Computed values

We ran LAK on r²SCAN geometries on an O atom (bonded to 2 In and 2 Ga; 3.32 Å from the defect) at an O vacancy (charge +2; the missing O was bonded to 1 In and 2 Ga; nearest metals Ga at 2.1 Å, In at 2.1 Å, Ga at 2.2 Å, Ga at 2.6 Å and Ga at 3.4 Å) in amorphous In-Ga oxide (In:Ga = 1:2) (remark: such values missed their lab check; a learned potential made the glass; includes a lasting rearrangement of the glass) and found that its quadrupole coupling C_Q of ¹⁷O is -3.53 MHz. We ran r2SCAN on an O atom (bonded to 4 In; 2.94 Å from the defect) at interstitial H (charge -1; as H on metal; nearest metals In at 1.8 Å, In at 1.9 Å, In at 3.2 Å, In at 3.3 Å and In at 3.4 Å) in In2O3 in the amorphous phase (remark: such values missed their lab check; a learned potential made the glass; usually not the lowest form at this charge; includes a lasting rearrangement of the glass) and found that its quadrupole coupling C_Q of ¹⁷O is -1.06 MHz and its field-gradient asymmetry η is 0.71. When an O atom (bonded to 2 Ga and 1 Zn at 1.84 to 2.00 Å) in a-InGaZnO4 at a low density of 4.75 g/cm³ (pristine structure from quench run 1) is calculated with r²SCAN with semicore states (remark: such values missed their lab check; a learned potential made the glass), the quadrupole coupling C_Q of ¹⁷O is -4.54 MHz. We ran HSE06 on r²SCAN geometries on an O atom (neighbours Ga at 1.93 Å (which has 4 O), Zn at 1.97 Å (4 O), In at 2.24 Å (5 O), In at 2.25 Å (4 O); 2.79 Å from the defect) at an O vacancy (charge 0; the missing O was bonded to 1 In and 2 Ga; nearest metals In at 1.1 Å, Ga at 1.5 Å, Ga at 3.2 Å, Ga at 3.3 Å and Ga at 3.4 Å) in amorphous In-Ga-Zn oxide (In:Ga:Zn = 1:4:1) (remark: such values missed their lab check; a learned potential made the glass; includes a lasting rearrangement of the glass) and found that its quadrupole coupling C_Q of ¹⁷O is -3.35 MHz and its field-gradient asymmetry η is 0.80. When an O atom (bonded to 1 In, 2 Ga and 1 Zn; to 1 In and 2 Ga without the defect; 2.95 Å from the defect) at an O vacancy holding two H (charge 0; as two H on metals; the missing O was bonded to 2 In and 1 Zn; nearest metals In at 2.0 Å, Zn at 2.3 Å, In at 2.4 Å, Ga at 2.8 Å and Ga at 3.4 Å) in amorphous oxide with a metal composition of In:Ga:Zn = 3:2:1 is calculated with LAK on r²SCAN geometries (remark: such values missed their lab check; a learned potential made the glass), the quadrupole coupling C_Q of ¹⁷O is 2.44 MHz. When an O atom (neighbours Zn at 1.90 Å (which has 4 O), Zn at 1.91 Å (4 O), In at 2.00 Å (4 O); 3.73 Å from the defect) at an O vacancy (charge +2; the missing O was bonded to 1 Ga and 2 Zn; nearest metals Ga at 1.8 Å, Zn at 2.6 Å, Zn at 3.0 Å, Zn at 3.3 Å and Zn at 3.5 Å) in amorphous oxide with a metal composition of In:Ga:Zn = 1:3:6 is calculated with HSE06 on r²SCAN geometries (remark: such values missed their lab check; a learned potential made the glass; includes a lasting rearrangement of the glass), the quadrupole coupling C_Q of ¹⁷O is 5.85 MHz and the field-gradient asymmetry η is 0.48. When an O atom (bonded to 1 Ga and 2 Zn; 2.85 Å from the defect) at an O vacancy holding two H (charge +2; as one H on metal and a hydroxyl; the missing O was bonded to 2 Ga and 1 Zn; nearest metals Ga at 1.8 Å, Ga at 1.9 Å, Zn at 2.3 Å, Zn at 2.7 Å and Zn at 3.6 Å) in Ga-Zn-O in the amorphous phase (Ga:Zn at. ratio 1:2) is calculated with LAK on r²SCAN geometries (remark: such values missed their lab check; a learned potential made the glass), the quadrupole coupling C_Q of ¹⁷O is 5.39 MHz. We ran r2SCAN on an O atom (bonded to 1 In and 3 Zn; 3.14 Å from the defect) at an O vacancy (charge 0; the missing O was bonded to 1 In and 3 Zn; nearest metals In at 1.9 Å, Zn at 2.0 Å, Zn at 2.5 Å, Zn at 2.6 Å and Zn at 3.3 Å) in In-Zn-O in the amorphous phase (In:Zn at. ratio 1:2) (remark: such values missed their lab check; a learned potential made the glass; the structure isn't a minimum in HSE06; includes a lasting rearrangement of the glass) and found that its quadrupole coupling C_Q of ¹⁷O is -2.14 MHz and its field-gradient asymmetry η is 0.49. When an O atom (bonded to 3 In; 3.06 Å from the defect) at an O vacancy (charge 0; the missing O was bonded to 1 In and 2 Ga; nearest metals Ga at 1.6 Å, Ga at 1.9 Å, In at 2.0 Å, Ga at 3.2 Å and In at 3.2 Å) in In-Ga-O in the amorphous phase (In:Ga at. ratio 3:1) is calculated with LAK on r²SCAN geometries (remark: such values missed their lab check; a learned potential made the glass), the quadrupole coupling C_Q of ¹⁷O is 5.02 MHz. We ran r²SCAN with semicore states on an O atom (bonded to 3 In and 1 Ga at 2.00 to 2.26 Å) in amorphous oxide with a metal composition of In:Ga:Zn = 2:1:1 (pristine structure from quench run 6) (remark: such values missed their lab check; a learned potential made the glass) and found that its quadrupole coupling C_Q of ¹⁷O is -1.48 MHz. When an O atom (bonded to 1 In and 2 Ga at 1.85 to 2.05 Å) in amorphous In-Ga-Zn oxide (In:Ga:Zn = 4:2:3) (defect-free, quenched sample 1) is calculated with r2SCAN (remark: such values missed their lab check; a learned potential made the glass), the quadrupole coupling C_Q of ¹⁷O is 5.78 MHz and the field-gradient asymmetry η is 0.16. When an O atom (bonded to 2 Ga and 1 Zn; 3.70 Å from the defect) at interstitial H (charge -1; as a hydroxyl; nearest metals Ga at 2.5 Å, In at 2.7 Å, In at 3.0 Å, In at 3.0 Å and In at 3.3 Å) in amorphous In-Ga-Zn oxide (In:Ga:Zn = 3:1:1) is calculated with r2SCAN (remark: such values missed their lab check; a learned potential made the glass; it may ionize in a larger cell; metals trap two of the electrons, and in HSE06 such forms are almost never as stable as charge +1; includes a lasting rearrangement of the glass), the quadrupole coupling C_Q of ¹⁷O is 4.86 MHz and the field-gradient asymmetry η is 0.46. We ran r2SCAN on an O atom (bonded to 3 Ga at 1.78 to 1.93 Å) in amorphous Ga-Zn oxide (Ga:Zn = 2:1) (defect-free, quenched sample 1) (remark: such values missed their lab check; a learned potential made the glass) and found that its quadrupole coupling C_Q of ¹⁷O is 5.31 MHz and its field-gradient asymmetry η is 0.35. When an O atom (bonded to 1 In and 2 Ga at 1.82 to 2.16 Å) (the lower in coupling of 2 such) in amorphous In-Ga oxide (In:Ga = 1:1) (defect-free, quenched sample 1) is calculated with r²SCAN with semicore states (remark: such values missed their lab check; a learned potential made the glass), the quadrupole coupling C_Q of ¹⁷O is 4.87 MHz. When an O atom (of a hydroxyl; neighbours In at 2.24 Å (which has 6 O), In at 2.32 Å (3 O), In at 2.38 Å (6 O); H at 0.984 Å; 0.98 Å from the defect) at interstitial H (charge -1; as a hydroxyl; nearest metals In at 2.4 Å, In at 2.5 Å, In at 2.6 Å, In at 2.9 Å and In at 3.1 Å) in amorphous oxide with a metal composition of In:Ga:Zn = 10:1:1 is calculated with HSE06 on r²SCAN geometries (remark: such values missed their lab check; a learned potential made the glass; it may ionize in a larger cell; metals trap two of the electrons, and in HSE06 such forms are almost never as stable as charge +1), the quadrupole coupling C_Q of ¹⁷O is -5.20 MHz and the field-gradient asymmetry η is 0.24. When an O atom (bonded to 2 In and 2 Zn; 3.17 Å from the defect) at an O vacancy (charge +2; the missing O was bonded to 4 In; nearest metals In at 2.2 Å, In at 2.5 Å, In at 2.6 Å, In at 2.6 Å and Zn at 2.9 Å) in In-Zn-O in the amorphous phase (In:Zn at. ratio 1:3) is calculated with r2SCAN (remark: such values missed their lab check; a learned potential made the glass), the quadrupole coupling C_Q of ¹⁷O is 2.39 MHz and the field-gradient asymmetry η is 0.51. When an O atom (bonded to 1 Ga and 3 Zn; 3.11 Å from the defect) at an O vacancy (charge 0; the missing O was bonded to 2 Ga and 1 Zn; nearest metals Ga at 1.4 Å, Zn at 1.8 Å, Ga at 2.1 Å, Ga at 3.3 Å and Zn at 3.3 Å) in Ga-Zn-O in the amorphous phase (Ga:Zn at. ratio 1:1) is calculated with HSE06 on r²SCAN geometries (remark: such values missed their lab check; a learned potential made the glass), the quadrupole coupling C_Q of ¹⁷O is -3.66 MHz. We ran LAK on r²SCAN geometries on an O atom (bonded to 2 In and 1 Ga; 3.27 Å from the defect) at an O vacancy (charge 0; the missing O was bonded to 3 In and 1 Zn; nearest metals In at 1.7 Å, In at 1.8 Å, In at 2.7 Å, Zn at 2.7 Å and In at 3.6 Å) in amorphous oxide with a metal composition of In:Ga:Zn = 5:1:3 (remark: such values missed their lab check; a learned potential made the glass) and found that its quadrupole coupling C_Q of ¹⁷O is 3.31 MHz. We ran r2SCAN on an O atom (bonded to 3 Ga; 3.24 Å from the defect) at an O vacancy (charge 0; the missing O was bonded to 3 Ga; nearest metals Ga at 1.5 Å, Ga at 1.7 Å, Ga at 2.2 Å, Ga at 3.3 Å and Ga at 3.5 Å) in Ga2O3 in the amorphous phase (remark: such values missed their lab check; a learned potential made the glass) and found that its quadrupole coupling C_Q of ¹⁷O is 6.54 MHz and its field-gradient asymmetry η is 0.19. We ran HSE06 on r²SCAN geometries on an O atom (bonded to 3 In and 1 Ga at 1.97 to 2.25 Å) in In-Ga-O in the amorphous phase (In:Ga at. ratio 2:1) (pristine structure from quench run 2) (remark: such values missed their lab check; a learned potential made the glass) and found that its quadrupole coupling C_Q of ¹⁷O is 2.29 MHz. When an O atom (bonded to 1 In and 3 Zn; 2.59 Å from the defect) at an O vacancy holding two H (charge 0; as two H on metals; the missing O was bonded to 1 In and 3 Zn; nearest metals Zn at 2.0 Å, Zn at 2.1 Å, In at 2.4 Å, Zn at 2.6 Å and Zn at 2.6 Å) in In-Zn-O in the amorphous phase (In:Zn at. ratio 1:5) is calculated with HSE06 on r²SCAN geometries (remark: such values missed their lab check; a learned potential made the glass; the sign means little, as η is near 1), the quadrupole coupling C_Q of ¹⁷O is -2.62 MHz. When an O atom (bonded to 1 Ga and 2 Zn; to 1 In, 1 Ga and 2 Zn without the defect; 2.81 Å from the defect) at interstitial H (charge -1; as a hydroxyl; nearest metals In at 2.4 Å, Zn at 2.5 Å, In at 2.6 Å, Zn at 2.6 Å and Ga at 3.5 Å) in amorphous oxide with a metal composition of In:Ga:Zn = 1:1:4 is calculated with HSE06 on r²SCAN geometries (remark: such values missed their lab check; a learned potential made the glass; it may ionize in a larger cell; metals trap two of the electrons, and in HSE06 such forms are almost never as stable as charge +1), the quadrupole coupling C_Q of ¹⁷O is 4.89 MHz. When an O atom (bonded to 1 In, 1 Ga and 2 Zn at 1.93 to 2.22 Å) in amorphous oxide with a metal composition of In:Ga:Zn = 2:1:2 (pristine structure from quench run 2) is calculated with HSE06 on r²SCAN geometries (remark: such values missed their lab check; a learned potential made the glass), the quadrupole coupling C_Q of ¹⁷O is 3.64 MHz. When an O atom (bonded to 2 In and 1 Ga; 3.91 Å from the defect) at interstitial H (charge -1; as a hydroxyl; nearest metals In at 2.6 Å, In at 2.6 Å, In at 2.7 Å, Ga at 2.8 Å and In at 2.8 Å) in amorphous oxide with a metal composition of In:Ga:Zn = 2:2:1 is calculated with LAK on r²SCAN geometries (remark: such values missed their lab check; a learned potential made the glass; it may ionize in a larger cell; metals trap two of the electrons, and in HSE06 such forms are almost never as stable as charge +1), the quadrupole coupling C_Q of ¹⁷O is 2.54 MHz. We ran r2SCAN on an O atom (of a hydroxyl; neighbours Zn at 1.99 Å (which has 4 O), Ga at 2.10 Å (5 O); H at 0.981 Å; 0.98 Å from the defect) at interstitial H (charge -1; as a hydroxyl; nearest metals Zn at 2.3 Å, Ga at 2.4 Å, Ga at 2.4 Å, In at 2.8 Å and In at 3.2 Å) in amorphous oxide with a metal composition of In:Ga:Zn = 1:3:2 (remark: such values missed their lab check; a learned potential made the glass; metals trap two of the electrons, and in HSE06 such forms are almost never as stable as charge +1; includes a lasting rearrangement of the glass) and found that its quadrupole coupling C_Q of ¹⁷O is -5.10 MHz and its field-gradient asymmetry η is 0.75. We ran LAK on r²SCAN geometries on an O atom (neighbours Zn at 1.97 Å (which has 4 O), Zn at 2.02 Å (4 O), In at 2.08 Å (5 O), Zn at 2.10 Å (5 O); 2.47 Å from the defect) at an O vacancy (charge +2; the missing O was bonded to 2 In and 2 Zn; nearest metals Zn at 2.1 Å, In at 2.4 Å, In at 2.5 Å, Zn at 2.5 Å and In at 3.2 Å) in amorphous oxide with a metal composition of In:Ga:Zn = 3:1:2 (remark: such values missed their lab check; a learned potential made the glass; the sign means little, as η is near 1) and found that its quadrupole coupling C_Q of ¹⁷O is -2.45 MHz and its field-gradient asymmetry η is 0.98. When an O atom (bonded to 4 In; 2.75 Å from the defect) at an O vacancy holding two H (charge +2; as one H on metal and a hydroxyl; the missing O was bonded to 3 In and 1 Zn; nearest metals Zn at 1.9 Å, In at 2.1 Å, In at 2.2 Å, In at 2.4 Å and In at 3.6 Å) in amorphous oxide with a metal composition of In:Ga:Zn = 4:1:1 is calculated with LAK on r²SCAN geometries (remark: such values missed their lab check; a learned potential made the glass), the quadrupole coupling C_Q of ¹⁷O is 1.49 MHz. When an O atom (bonded to 2 Ga and 1 Zn; 2.84 Å from the defect) at an O vacancy holding two H (charge 0; as two H on metals; the missing O was bonded to 3 Ga; nearest metals Ga at 1.6 Å, Ga at 2.0 Å, Ga at 2.1 Å, Ga at 3.5 Å and Ga at 3.5 Å) in Ga-Zn-O in the amorphous phase (Ga:Zn at. ratio 5:1) is calculated with LAK on r²SCAN geometries (remark: such values missed their lab check; a learned potential made the glass), the quadrupole coupling C_Q of ¹⁷O is 3.76 MHz. When an O atom (bonded to 1 Ga and 2 Zn; 3.12 Å from the defect) at an O vacancy (charge 0; the missing O was bonded to 1 Ga and 3 Zn; nearest metals Zn at 1.3 Å, Zn at 1.6 Å, Zn at 1.8 Å, Ga at 2.3 Å and Zn at 3.3 Å) in Ga-Zn-O in the amorphous phase (Ga:Zn at. ratio 1:5) is calculated with r2SCAN (remark: such values missed their lab check; a learned potential made the glass), the quadrupole coupling C_Q of ¹⁷O is 3.66 MHz and the field-gradient asymmetry η is 0.25. When an O atom (bonded to 3 In and 1 Ga; to 2 In, 1 Ga and 1 Zn without the defect; 2.78 Å from the defect) at an O vacancy (charge +2; the missing O was bonded to 2 In and 1 Zn; nearest metals Zn at 2.1 Å, In at 2.4 Å, In at 2.4 Å, Zn at 3.0 Å and In at 3.3 Å) in amorphous oxide with a metal composition of In:Ga:Zn = 5:1:6 is calculated with HSE06 on r²SCAN geometries (remark: such values missed their lab check; a learned potential made the glass; includes a lasting rearrangement of the glass), the quadrupole coupling C_Q of ¹⁷O is 2.42 MHz.